Simulation summary

the reaction Ti(Cp)* → Ti* + (Cp)* on Al-terminated Al3Ti(110) was studied in harmonic transition-state theory on rev-vdW-DF2 (remark: this method missed its lab check on barriers), where its log10 k_fwd (s⁻¹) at 200 °C equals -12.5, its log10 k_fwd (s⁻¹) at 300 °C equals -8.0, its log10 k_fwd (s⁻¹) at 400 °C equals -4.9 and its log10 of the reverse rate constant in s⁻¹ at 300 °C, per site at unit coverages equals 8.9.
Within rev-vdW-DF2, MoOI2 on Mo(321) (remark: this method missed its lab check on binding energies; a bond is so stretched that an adsorbate may be little more than its pieces; some starts fell apart, so it may be short-lived) is found to have a Gibbs adsorption energy within the harmonic approximation at 200 °C and 10 Pa of -5.95 eV, a Gibbs adsorption energy within the harmonic approximation at 300 °C and 10 Pa of -5.65 eV and a Gibbs adsorption energy within the harmonic approximation at 400 °C and 10 Pa of -5.35 eV.
Within CCSD(T)//ωB97X-D3(BJ), the dissociative (e,2e) reaction of gas-phase RuS3 leading to atomic S and rearranged RuS2⁺ (remark: not checked against measurements; a large triples correction) is found to have a thermochemical reaction threshold ΔE(0 K) of 12.28 eV.
An O atom (bonded to C and Si, and to Ru of the surface; one of 2 alike) of intact adsorbed Si(OEt)4 on (2×2)-O/Ru(0001) (0.25 ML, hcp hollow) (coverage 0.99 per nm²) was studied in PBEsol ΔSCF on r2SCAN+rVV10 geometries (remark: its lab check passed, but had no case like this), where its EB(O 1s) (EF = 0, calibrated to one experimental line) equals 532.45 eV.
gaseous WCl5(PMe3) (name: pentachloro(trimethylphosphine)tungsten) was studied in B2GP-PLYP-D3(BJ)//ωB97X-D3(BJ) (remark: not checked against measurements), where its vertical ionization energy equals 7.66 eV, its adiabatic IP equals 7.53 eV, its EA_vert equals 2.69 eV, its adiabatic electron affinity (AEA) equals 2.99 eV and its VDE (anion) equals 3.24 eV.
Within LDA, B-doped layered hexagonal GaN (20.8% of cation sites, layers held flat) (stress-free, one quasi-random Ga38B10N48 cell) (remark: the same calculation in HSE06 missed its lab check) is found to have a theoretical band gap (counting any defect levels) of 1.8 eV.
The reaction Si2H6(g) + H* → SiH3* + SiH4(g) (exchange with a surface group; the molecule's Si atom gives one of its own H atoms to the leaving group, and takes the surface's) at a surface Ge atom next to Si on H-covered Si(001)-2×1 (2.36 nm² cell) was studied in r2SCAN+rVV10, where its ΔZPE‡ (transition state minus adsorbed state) equals -0.06 eV, its change in the transition-state energy on including ZPE, versus separated reactants equals -0.02 eV, its ZPE correction to the adsorption energy of the unreacted adsorbed state equals 0.04 eV and its change in zero-point energy from the separated reactants to the separated products equals 0.00 eV.
F on O's site in amorphous In-Ga-Zn oxide (In:Ga:Zn = 5:1:6) (at an O site originally bonded to Zn at 1.90 Å, Zn at 1.93 Å, In at 2.09 Å) was studied in HISS (remark: a learned potential made the glass; not checked against measurements; one site in one model; includes a lasting rearrangement of the glass), where its reaction energy ΔE for V_O (charge 0) + ½F2 → filled site (charge +1) with EF at the conduction band minimum (negative if favourable) equals -4.72 eV and its reaction energy ΔE for V_O (charge +2) + ½F2 → filled site (charge +1) with EF at the conduction band minimum (negative if favourable) equals -5.00 eV.
Within LC-ωPBE-D3(BJ)/SMD//B3LYP-D4, the aqueous-phase scission of the Si-C linkage by OH⁻ in the Si(CH3)2(OH)-CH3 cluster representing an organosilicate low-κ dielectric (3 further explicit waters, etchant at 1 mol/L, direct path with no adduct) (remark: this method missed its lab check) is found to have a Gibbs energy change ΔG for forming the prereaction complex from the separated reactants at 25 °C of 10.5 kJ/mol, a Gibbs energy of the transition state relative to the separated reactants (Si-O forms, Si-C breaks and H transfer, 25 °C) of 161.8 kJ/mol and a relative Gibbs energy of the post-reaction complex (25 °C, separated reactants as zero) of -86.1 kJ/mol.
Within ωB97M-V//ωB97X-D3(BJ), the reactant complex of the gas-phase reaction HF + Si(NH2)3 → H + SiF(NH2)3 (doublet; second reactant: a molecular model of a K centre, which is a threefold Si with an unpaired electron; surface modeled: silicon nitride) (remark: not checked against measurements) is found to have a ΔH(298 K) relative to separated reactants of -44.8 kJ/mol.
Within r2SCAN, a Zn atom (with a share of the trapped electrons; neighbours O at 1.99, 2.12 and 2.15 Å; nearest metal Zn at 2.50 Å; 1.81 Å from the defect) at an O vacancy holding one H (charge -1; as H on metal; the missing O was bonded to 1 In, 1 Ga and 2 Zn; nearest metals Zn at 1.7 Å, Zn at 1.8 Å, Ga at 1.8 Å, In at 2.6 Å and Zn at 3.3 Å) in melt-quenched amorphous InGaZnO4 (quench rate 270 K/ps) (remark: such values missed their lab check; a learned potential made the glass; it may ionize in a larger cell; metals trap two of the electrons, and in HSE06 such forms are almost never as stable as charge +1) is found to have a nuclear quadrupole coupling constant C_Q of ⁶⁷Zn of -16.5 MHz and an electric-field-gradient (EFG) asymmetry η of 0.74.
A Mn dopant on a Ti site in anatase (TiO2) (with the pure elements as reservoirs) was studied in HSE06 (remark: a hybrid suits this metal reservoir poorly; not checked against measurements), where its defect formation energy E^f for a mid-gap Fermi level equals 4.66 eV, its favored charge state for the Fermi level at the gap center equals 0.00 e, its formation energy in the +3 charge state with the Fermi level at the valence band maximum equals 3.02 eV, its formation energy in the +2 charge state with the Fermi level at the valence band maximum equals 3.44 eV, its formation energy in the +1 charge state with the Fermi level at the valence band maximum equals 3.93 eV and its formation energy in the 0 charge state with the Fermi level at the valence band maximum equals 4.66 eV.
Within LDA, Pca2₁ ZrO2 with 6.25% Y on cation sites, compensated by vacancies on 1.56% of O sites ((001) film at +1% biaxial strain, one quasi-random Zr30Y2O63 cell, uniform polarization reversal with oxygen crossing the cation planes, through Pbcm) (remark: not checked against measurements) is found to have a polarization reversal barrier of 134.2 meV per formula unit, a reaction energy of polarization switching, E_final − E_initial, without dopant rearrangement of 2.4 meV per formula unit and a Ps = ΔP/2 along the c axis of 66.7 μC cm⁻².
the SiH2Cl2 + AlI3 → SiHCl2I + AlHI2 TS (ligand exchange, gas phase) (singlet path) was studied in ωB97X-D3(BJ), where its magnitude of the imaginary vibrational frequency equals 116 1/cm, its length of the extra silicon-aluminum bond connecting the two reaction partners equals 3.06 Å, its Si–Al Mayer BO (additional inter-reactant bond) equals 0.13 and its Hirshfeld charge of the first reactant fragment equals -0.07 e.
a 3-atom Sb cluster on monolayer h-BN (lowest form found, unreacted with the surface) was studied in r2SCAN+rVV10 (remark: this method missed its lab check), where its average adatom–adatom binding energy per atom of the cluster, isolated-adatom reference (positive = attractive) equals 1.72 eV, its energy required to detach a single atom from the cluster onto the bare surface as an isolated adatom equals 2.36 eV and its binding energy per atom relative to free atoms (positive = bound) equals 1.89 eV.
An O atom (neighbours Ga at 1.80 Å (which has 4 O), Zn at 1.88 Å (4 O), Ga at 2.02 Å (5 O)) in a-Ga-Zn-O (cation ratio Ga:Zn = 2:1) (defect-free, quenched sample 1) was studied in r2SCAN (remark: not checked against measurements; a learned potential made the glass), where its initial-state O 1s core-level binding energy shift relative to the O average in the defect-free film equals -0.05 eV.